Simulation summary

| Compound | System | Theory | Remark | Result |
|---|---|---|---|---|
| non-crystalline In–Ga–Zn oxide with [In]:[Ga]:[Zn] = 2:3:1 | O atom (bonded to 1 In and 2 Ga; 2.72 Å from the defect) at an O vacancy holding two H (charge +2; as one H on metal and a hydroxyl; the missing O was bonded to 2 In and 2 Ga; nearest metals Ga at 1.9 Å, Ga at 2.4 Å, In at 2.5 Å, In at 3.0 Å and In at 3.4 Å) | HSE06 on r2SCAN geometries | such values missed their lab check; a learned potential made the glass | ¹⁷O quadrupolar coupling constant C_Q 4.95 MHz |
| non-crystalline In–Ga–Zn oxide with [In]:[Ga]:[Zn] = 4:2:3 | O atom (bonded to 2 In and 1 Ga; 3.28 Å from the defect) at an O vacancy with one H 3.5 Å away (charge -1; as H on metal; the missing O was bonded to 3 In and 1 Zn; the metals nearest to the vacant site are In at 1.9 Å, In at 2.2 Å, In at 2.2 Å, In at 2.4 Å and Zn at 2.9 Å) | DFT (r2SCAN) | such values missed their lab check; a learned potential made the glass; it may ionize in a larger cell; metals trap two of the electrons, and in HSE06 such forms are almost never as stable as charge +1 | ¹⁷O quadrupolar coupling constant C_Q 5.18 MHz; quadrupolar asymmetry parameter η<sub>Q</sub> 0.21 |
| amorphous Ga-Zn oxide (Ga:Zn = 1:2) | O atom (bonded to 1 Ga and 3 Zn at 1.84 to 2.30 Å), defect-free, quenched sample 3 | LAK on r2SCAN geometries | such values missed their lab check; a learned potential made the glass | ¹⁷O quadrupolar coupling constant C_Q 3.17 MHz |
| non-crystalline In-Ga oxide of metal composition In:Ga = 1:5 | O atom (of a hydroxyl; neighbours Ga at 1.97 Å (which has 5 O), Ga at 2.09 Å (5 O), Ga at 2.25 Å (5 O); H at 0.964 Å; 0.96 Å from the defect) at interstitial H (charge -1; as a hydroxyl; nearest metals Ga at 2.6 Å, Ga at 2.6 Å, Ga at 2.8 Å, Ga at 2.8 Å and In at 3.0 Å) | DFT (r2SCAN) | such values missed their lab check; a learned potential made the glass; the structure isn't a minimum in HSE06; metals trap two of the electrons, and in HSE06 such forms are almost never as stable as charge +1; includes a lasting rearrangement of the glass | ¹⁷O quadrupolar coupling constant C_Q -6.95 MHz; quadrupolar asymmetry parameter η<sub>Q</sub> 0.50 |